At the LDA level, Sr₂BiNbO₆ (strontium bismuth niobium oxide) [No. 25] (remark: doubtful) shows a directional harmonic mean hole mass ⟨1/mh*⟩⁻¹ of 1.137 m_0.